Calculations on Pb<sub>3</sub>Sn<sub>2</sub>S<sub>3</sub>Se<sub>2</sub> (R3m) (at 2 GPa) with HSE06 yield a computed E<sub>g</sub> (direct) of 0.173 eV.